DFT (r2SCAN) run on amorphous mixed oxide of indium, gallium and zinc in the atomic proportions 1:3:6, Ga atom (bonded to 4 O; to 5 O without the defect; 3.36 Å from the defect) at interstitial H (charge -1; as a hydroxyl; nearest metals Zn at 2.5 Å, Zn at 2.6 Å, In at 2.7 Å, In at 2.8 Å and In at 3.1 Å) (remark: not checked against measurements; a learned potential made the glass; metals trap two of the electrons, and in HSE06 such forms are almost never as stable as charge +1; without the cell's charged background, about 0.2 eV higher per unit of positive charge; with the core hole its sign may differ) finished: Ga 1s XPS binding energy shift (initial-state approximation) referenced to the mean of all Ga sites in the defect-free film = -0.01 eV, initial-state ΔBE(Ga 1s) vs. the same atom without the defect = 0.12 eV
DFT (r2SCAN) run on amorphous mixed oxide of indium, gallium and zinc in the atomic proportions 1:4:1, Ga atom (neighbours O at 1.81, 1.85 and 1.86 Å; H at 1.62 Å; nearest metal Ga at 2.95 Å; 1.62 Å from the defect) at an O vacancy holding two H (charge 0; as two H on metals; the missing O was bonded to 3 Ga and 1 Zn; nearest metals Ga at 1.7 Å, Ga at 2.0 Å, Ga at 2.4 Å, Zn at 2.7 Å and Ga at 3.5 Å) (remark: not checked against measurements; a learned potential made the glass; with the core hole its sign may differ) finished: Ga 1s XPS binding energy shift (initial-state approximation) referenced to the mean of all Ga sites in the defect-free film = 0.20 eV, initial-state ΔBE(Ga 1s) vs. the same atom without the defect = 0.28 eV
DFT (r2SCAN) run on amorphous mixed oxide of indium, gallium and zinc in the atomic proportions 1:3:2, Ga atom (with a share of the trapped electrons; neighbours O at 1.89, 1.89 and 1.91 Å; nearest metal Ga at 2.38 Å; 1.74 Å from the defect) at an O vacancy holding one H (charge -1; as H on metal; the missing O was bonded to 2 Ga and 1 Zn; nearest metals Ga at 1.5 Å, Ga at 1.7 Å, Zn at 2.3 Å, Ga at 3.2 Å and Ga at 3.3 Å) (remark: not checked against measurements; a learned potential made the glass; metals trap two of the electrons, and in HSE06 such forms are almost never as stable as charge +1; without the cell's charged background, about 0.2 eV higher per unit of positive charge; with the core hole its sign may differ) finished: Ga 1s XPS binding energy shift (initial-state approximation) referenced to the mean of all Ga sites in the defect-free film = -0.07 eV, initial-state ΔBE(Ga 1s) vs. the same atom without the defect = -0.10 eV
DFT (r2SCAN) run on a-In-Ga-O (cation ratio In:Ga = 1:1), Ga atom (bonded to 4 O; 3.89 Å from the defect) at interstitial H (charge -1; as a hydroxyl; nearest metals Ga at 2.4 Å, In at 2.7 Å, In at 2.8 Å, Ga at 3.0 Å and Ga at 3.1 Å) (remark: not checked against measurements; a learned potential made the glass; it may ionize in a larger cell; metals trap two of the electrons, and in HSE06 such forms are almost never as stable as charge +1; without the cell's charged background, about 0.2 eV higher per unit of positive charge; with the core hole its sign may differ) finished: Ga 1s XPS binding energy shift (initial-state approximation) referenced to the mean of all Ga sites in the defect-free film = 0.36 eV, initial-state ΔBE(Ga 1s) vs. the same atom without the defect = 0.06 eV
DFT (r2SCAN) run on a-Ga-Zn-O (cation ratio Ga:Zn = 2:1), Ga atom (neighbours O at 1.81, 1.84, 1.87 and 1.89 Å; nearest metal Ga at 3.09 Å), defect-free, quenched sample 7 (remark: not checked against measurements; a learned potential made the glass) finished: Ga 1s XPS binding energy shift (initial-state approximation) referenced to the mean of all Ga sites in the defect-free film = 0.05 eV
DFT (r2SCAN) run on a-In-Ga-O (cation ratio In:Ga = 1:2), Ga atom (bonded to 4 O; 1.79 Å from the defect) at an O vacancy (charge +2; the missing O was bonded to 1 In and 2 Ga; nearest metals Ga at 1.8 Å, In at 2.1 Å, Ga at 2.6 Å, Ga at 3.2 Å and In at 3.3 Å) (remark: not checked against measurements; a learned potential made the glass; includes a lasting rearrangement of the glass; without the cell's charged background, about 0.2 eV higher per unit of positive charge; with the core hole its sign may differ) finished: Ga 1s XPS binding energy shift (initial-state approximation) referenced to the mean of all Ga sites in the defect-free film = 0.20 eV, initial-state ΔBE(Ga 1s) vs. the same atom without the defect = 0.32 eV
DFT (r2SCAN) run on a-In-Ga-O (cation ratio In:Ga = 1:5), Ga atom (bonded to 5 O; 3.74 Å from the defect) at interstitial H (charge -1; as H on metal; nearest metals Ga at 1.7 Å, In at 1.8 Å, Ga at 2.3 Å, In at 2.8 Å and Ga at 3.6 Å) (remark: not checked against measurements; a learned potential made the glass; usually not the lowest form at this charge; without the cell's charged background, about 0.2 eV higher per unit of positive charge; with the core hole its sign may differ) finished: Ga 1s XPS binding energy shift (initial-state approximation) referenced to the mean of all Ga sites in the defect-free film = 0.13 eV, initial-state ΔBE(Ga 1s) vs. the same atom without the defect = -0.04 eV
DFT (r2SCAN) run on amorphous mixed oxide of indium, gallium and zinc in the atomic proportions 3:1:1, Ga atom (bonded to 4 O; 2.99 Å from the defect) at an O vacancy holding one H (charge +1; as H on metal; the missing O was bonded to 2 In, 1 Ga and 1 Zn; nearest metals Ga at 1.7 Å, In at 2.2 Å, In at 2.3 Å, Zn at 2.7 Å and Ga at 3.2 Å) (remark: not checked against measurements; a learned potential made the glass; includes a lasting rearrangement of the glass; without the cell's charged background, about 0.2 eV higher per unit of positive charge; with the core hole its sign may differ) finished: Ga 1s XPS binding energy shift (initial-state approximation) referenced to the mean of all Ga sites in the defect-free film = 0.14 eV, initial-state ΔBE(Ga 1s) vs. the same atom without the defect = -0.05 eV
DFT (r2SCAN) run on a-Ga-Zn-O (cation ratio Ga:Zn = 1:5), Ga atom (bonded to 4 O; 3.10 Å from the defect) at interstitial H (charge +1; as a hydroxyl; nearest metals Zn at 2.4 Å, Zn at 2.6 Å, Zn at 3.1 Å, Ga at 3.1 Å and Zn at 3.1 Å) (remark: not checked against measurements; a learned potential made the glass; without the cell's charged background, about 0.2 eV higher per unit of positive charge; with the core hole its sign may differ) finished: Ga 1s XPS binding energy shift (initial-state approximation) referenced to the mean of all Ga sites in the defect-free film = 0.07 eV, initial-state ΔBE(Ga 1s) vs. the same atom without the defect = 0.15 eV
DFT (r2SCAN) run on amorphous In-Ga-Zn oxide (In:Ga:Zn = 1:2:1), Ga atom (bonded to 4 O; 3.05 Å from the defect) at an O vacancy holding one H (charge +1; as H on metal; the missing O was bonded to 1 In and 2 Ga; nearest metals Ga at 1.8 Å, In at 2.3 Å, Zn at 2.8 Å, Zn at 2.8 Å and Zn at 3.1 Å) (remark: not checked against measurements; a learned potential made the glass; without the cell's charged background, about 0.2 eV higher per unit of positive charge; with the core hole its sign may differ) finished: Ga 1s XPS binding energy shift (initial-state approximation) referenced to the mean of all Ga sites in the defect-free film = -0.12 eV, initial-state ΔBE(Ga 1s) vs. the same atom without the defect = 0.06 eV
DFT (r2SCAN) run on amorphous In-Ga-Zn oxide (In:Ga:Zn = 2:3:1), Ga atom (bonded to 4 O; 3.55 Å from the defect) at an O vacancy (charge +2; the missing O was bonded to 1 In and 2 Ga; nearest metals Ga at 1.9 Å, Ga at 2.3 Å, In at 2.5 Å, In at 3.0 Å and Ga at 3.2 Å) (remark: not checked against measurements; a learned potential made the glass; without the cell's charged background, about 0.2 eV higher per unit of positive charge; with the core hole its sign may differ) finished: Ga 1s XPS binding energy shift (initial-state approximation) referenced to the mean of all Ga sites in the defect-free film = 0.07 eV, initial-state ΔBE(Ga 1s) vs. the same atom without the defect = 0.17 eV
DFT (r2SCAN) run on amorphous In-Ga oxide (In:Ga = 2:1), Ga atom (bonded to 4 O; to 5 O without the defect; 2.29 Å from the defect) at an O vacancy holding one H (charge +1; as H on metal; the missing O was bonded to 3 In and 1 Ga; nearest metals In at 2.2 Å, In at 2.2 Å, In at 2.2 Å, Ga at 2.3 Å and Ga at 4.0 Å) (remark: not checked against measurements; a learned potential made the glass; without the cell's charged background, about 0.2 eV higher per unit of positive charge; with the core hole its sign may differ) finished: Ga 1s XPS binding energy shift (initial-state approximation) referenced to the mean of all Ga sites in the defect-free film = 0.13 eV, initial-state ΔBE(Ga 1s) vs. the same atom without the defect = 0.05 eV
DFT (r2SCAN) run on a-Ga-Zn-O (cation ratio Ga:Zn = 5:1), Ga atom (bonded to 5 O; to 6 O without the defect; 3.43 Å from the defect) at interstitial H (charge +1; as a hydroxyl; nearest metals Ga at 2.3 Å, Ga at 2.4 Å, Ga at 2.7 Å, Ga at 2.9 Å and Ga at 3.0 Å) (remark: not checked against measurements; a learned potential made the glass; without the cell's charged background, about 0.2 eV higher per unit of positive charge; with the core hole its sign may differ) finished: Ga 1s XPS binding energy shift (initial-state approximation) referenced to the mean of all Ga sites in the defect-free film = 0.04 eV, initial-state ΔBE(Ga 1s) vs. the same atom without the defect = 0.37 eV
DFT (r2SCAN) run on amorphous Ga2O3, Ga atom (bonded to 5 O; 2.45 Å from the defect) at interstitial H (charge -1; as a hydroxyl; nearest metals Ga at 2.4 Å, Ga at 2.5 Å, Ga at 2.7 Å, Ga at 2.7 Å and Ga at 2.8 Å) (remark: not checked against measurements; a learned potential made the glass; metals trap two of the electrons; without the cell's charged background, about 0.2 eV higher per unit of positive charge; with the core hole its sign may differ) finished: Ga 1s XPS binding energy shift (initial-state approximation) referenced to the mean of all Ga sites in the defect-free film = -0.23 eV, initial-state ΔBE(Ga 1s) vs. the same atom without the defect = -0.21 eV
DFT (r2SCAN) run on a-Ga-Zn-O (cation ratio Ga:Zn = 1:1), Ga atom (bonded to 5 O; 3.64 Å from the defect) at interstitial H (charge -1; as H on metal; nearest metals Zn at 1.6 Å, Zn at 1.8 Å, Ga at 2.8 Å, Zn at 2.9 Å and Zn at 2.9 Å) (remark: not checked against measurements; a learned potential made the glass; usually not the lowest form at this charge; without the cell's charged background, about 0.2 eV higher per unit of positive charge; with the core hole its sign may differ) finished: Ga 1s XPS binding energy shift (initial-state approximation) referenced to the mean of all Ga sites in the defect-free film = -0.42 eV, initial-state ΔBE(Ga 1s) vs. the same atom without the defect = -0.15 eV
DFT (r2SCAN) run on amorphous In-Ga oxide (In:Ga = 3:1), Ga atom (neighbours O at 1.86, 1.98, 1.98, 1.98 and 2.03 Å; nearest metal In at 2.83 Å), defect-free, quenched sample 7 (remark: not checked against measurements; a learned potential made the glass) finished: Ga 1s XPS binding energy shift (initial-state approximation) referenced to the mean of all Ga sites in the defect-free film = 0.26 eV